When Ag1 I1 In2 S3 [Cm] is calculated with r2SCAN, the mean electron mass is 0.21 m_e. When magnesium zinc selenide (MgZn2Se3) [P3m1] is calculated with BEEF-vdW, the mean electron mass is 0.12 m_e. When Sr2AuO2Br [R-3m] is calculated with r2SCAN, the mean electron mass is 0.62 m_e. When cadmium mercury fluoride (CdHg3F8) [Pm] is calculated with r2SCAN+SOC, the mean electron mass is 0.29 m_e. We ran r2SCAN+D3(BJ)-ATM on BeCdSe2 [Pmn21] and found that its mean electron mass is 0.19 m_e. We ran r2SCAN on CsAgZnTe2 [I-4m2] and found that its mean electron mass is 0.21 m_e. We ran TASK on hafnium tin platinum selenide (HfSnPtSe6) [Cm] and found that its mean electron mass is 0.83 m_e. We ran r2SCAN on LiH2I [Pmmn] and found that its mean electron mass is 0.74 m_e. When NiC2N2SeS [Cm] is calculated with r2SCAN+rVV10 (remark: doubtful), the mean electron mass is 1.36 m_e. When B1 Ga2 In1 N3 P1 [Cm] is calculated with HISS, the mean electron mass is 0.26 m_e. When barium scandium oxide (Ba2Sc2O5) [C2/m] is calculated with r2SCAN, the mean electron mass is 0.95 m_e. We ran HSE06 on cadmium zinc tin arsenide (CdZnSn2As4) [I-4] and found that its mean electron mass is 0.03 m_e. We ran r2SCAN+D4 on Hg1 S3 Se1 Zn3 [Pm] and found that its mean electron mass is 0.14 m_e. When rubidium zinc iodide (RbZnI3) [Cmc21] is calculated with r2SCAN, the mean electron mass is 0.36 m_e. We ran r2SCAN on Cs6 O1 Te2 [P-3m1] and found that its mean electron mass is 0.38 m_e. We ran PBEsol on Ga2 In3 P4 Sb1 [Cm] and found that its mean electron mass is 0.05 m_e. We ran rVV10 on Sb4Se4ICl3 [Cm] and found that its mean electron mass is 0.25 m_e. We ran PBEsol on scandium calcium tin oxide (Sc2CaSnO6) [R3] and found that its mean electron mass is 0.57 m_e. We ran PBEsol on intermetallic NaCaBi [F-43m] and found that its mean electron mass is 0.12 m_e. We ran HSEsol on lithium indium sulfide (LiInS2) [P-4m2] and found that its mean electron mass is 0.24 m_e. We ran AK13 on O4 P1 Sc1 [Cmmm] and found that its mean electron mass is 0.67 m_e. When SrCa2Zr3N6 [C2/m] is calculated with r2SCAN (remark: doubtful), the mean electron mass is 0.30 m_e. When LiAcPb2Se4 [I4/mmm] is calculated with r2SCAN, the mean electron mass is 0.16 m_e. When SrPbWO6 [P312] is calculated with r2SCAN, the mean electron mass is 0.50 m_e. We ran vdW-DF-cx on intermetallic Rb2KAu3Bi2 [R-3m] and found that its mean electron mass is 0.21 m_e. When RbK2ScBr6 [R3] is calculated with vdW-DF2 (remark: doubtful), the mean electron mass is 5.25 m_e. We ran PBEsol+D3 on Be1 Cd2 Mg1 Se1 Te3 [Cm] and found that its mean electron mass is 0.12 m_e. We ran PBEsol on cesium bismuth fluoride (CsBiF4) [P4/mmm] and found that its mean electron mass is 0.50 m_e. When magnesium zinc selenide (MgZn3Se4) [Amm2] is calculated with HLE17, the mean electron mass is 0.20 m_e. When KSbF6 [Fm-3m] is calculated with PBEsol, the mean electron mass is 1.11 m_e. We ran HSE06 on cesium potassium fluoride (Cs4KF5) [I4] and found that its mean electron mass is 0.43 m_e. When barium strontium magnesium nitride (BaSr2Mg6N6) [P-31m] is calculated with PBEsol, the mean electron mass is 0.50 m_e.